* cubic CoAl12 (001) surface (Im-3), 3.7 Å thick film: DFT-r2SCAN E_surf 1.13 J/m2
* trigonal RhGe4 (10-10) surface (P3_121), 14.3 Å thick film: optPBE-vdW (remark: doubtful: it includes the strain energy of another functional's geometry) E_surf 1.04 J/m2
* monoclinic Rh3NiB2 (100) surface (C2/m), 5.5 Å thick film: r²SCAN+rVV10 E_surf 2.74 J/m2
* orthorhombic Zr2VN3 (010) surface (Immm), 8.9 Å thick film: DFT-r2SCAN (remark: doubtful: it includes the strain energy of another functional's geometry) E_surf 1.56 J/m2
* LaCo2Ga5 (Immm), (010) surface, 10.2 Å film: DFT (LDA) (remark: doubtful: it includes the strain energy of another functional's geometry) E_surf 1.51 J/m2
* Ba2BiSbO6 (C2/m), (010) surface, 12.0 Å film: BEEF-vdW (remark: doubtful: it includes the strain energy of another functional's geometry) E_surf 0.90 J/m2
* rhombohedral BaNi3 (11-20) surface (R-3m), 12.2 Å thick film: PET-OMat-S (machine-learned potential) E_surf 1.06 J/m2
* monoclinic B5As3Sb2 (100) surface (C2), 7.8 Å thick film: DFT-PBEsol E_surf 1.60 J/m2
* orthorhombic CaMg5Cu2 (010) surface (Immm), 8.2 Å thick film: DFT-PBEsol E_surf 0.81 J/m2
* monoclinic CoCrP2 (001) surface (P2_1/m), 11.6 Å thick film: DFT-r2SCAN (remark: doubtful: the cells may be in different spin or electronic states, so their differences needn't come from the stated change) E_surf 2.01 J/m2
* rhombohedral KHS (11-20) surface (R3m), 9.8 Å thick film: DFT-PBEsol (remark: doubtful: this method may have relaxed the cell to another structure than the given one) E_surf 0.22 J/m2
* cubic Zr3Al2O (001) surface (P4_132), 3.7 Å thick film: DFT-r2SCAN E_surf 2.00 J/m2
* Mg2TiAu3 (P4/mmm), (101) surface, 12.1 Å film: DFT-r2SCAN E_surf 1.29 J/m2
* orthorhombic K2S3 (100) surface (Cmc2_1), 14.3 Å thick film: DFT (LDA) (remark: doubtful: it includes the strain energy of another functional's geometry) E_surf 0.33 J/m2
* hexagonal Zr4SnPN2 (11-20) surface (P-6m2), 6.7 Å thick film: DFT-PBEsol E_surf 1.90 J/m2
* Ca7Pd2Au2 (Imm2), (010) surface, 7.6 Å film: DFT-HSE06 (remark: doubtful: it includes the strain energy of another functional's geometry) E_surf 0.72 J/m2
* tetragonal Nb6MoRu (100) surface (I4/mmm), 6.8 Å thick film: SevenNet-0 (machine-learned potential) E_surf 2.41 J/m2
* orthorhombic InGa2AsSb2 (100) surface (Imm2), 8.6 Å thick film: PBEsol+D3(BJ) (remark: doubtful: it includes the strain energy of another functional's geometry) E_surf 0.78 J/m2
* trigonal Mo2Al (10-11) surface (P-3m1), 6.6 Å thick film: r²SCAN+SOC (remark: doubtful: it includes the strain energy of another functional's geometry) E_surf 2.54 J/m2
* hexagonal La2O3 (P-3m1), (10-11) surface, 5.9 Å film: DFT-HSE06 E_surf 0.94 J/m2
* orthorhombic CoPS (010) surface (Pmn2_1), 13.1 Å thick film: r²SCAN+rVV10 E_surf 1.91 J/m2
* Ag2ZnIn (I4/mmm), (100) surface, 4.1 Å film: DFT (LDA) (remark: doubtful: it includes the strain energy of another functional's geometry) E_surf 0.96 J/m2
* orthorhombic SrSn2Se3 (010) surface (Pmc2_1), 11.0 Å thick film: DFT-PBEsol E_surf 0.38 J/m2
* orthorhombic CaAs2 (001) surface (Pnma), 20.7 Å thick film: mBEEF (remark: doubtful: it includes the strain energy of another functional's geometry) E_surf 0.66 J/m2
* cubic Y6In2C (111) surface (Fm-3m), 22.4 Å thick film: DFT-HSE06 (remark: doubtful: it includes the strain energy of another functional's geometry) E_surf 1.00 J/m2
* rhombohedral Ba2PI (11-20) surface (R-3m), 4.7 Å thick film: vdW-DF-C09 (remark: doubtful: it includes the strain energy of another functional's geometry) E_surf 0.64 J/m2
* monoclinic In6P5As (100) surface (C2), 18.8 Å thick film: HISS (remark: doubtful: it includes the strain energy of another functional's geometry) E_surf 0.76 J/m2
* GaAl4P2Sb3 (Cm), (010) surface, 4.2 Å film: DFT-r2SCAN E_surf 0.56 J/m2
* rhombohedral HgIn4P4S (11-20) surface (R3m), 4.2 Å thick film: DFT-HSE06 E_surf 0.41 J/m2
* rhombohedral SrTiO3 (11-20) surface (R-3), 10.7 Å thick film: DFT-PBEsol E_surf 0.61 J/m2
* monoclinic Cu2SiS3 (010) surface, 5.5 Å thick film: DFT-r2SCAN (remark: doubtful: it includes the strain energy of another functional's geometry) E_surf 0.44 J/m2
* Zn2GaPN4 (I-4), (100) surface, 8.9 Å film: DFT-HSE06 (remark: doubtful: it includes the strain energy of another functional's geometry) E_surf 2.89 J/m2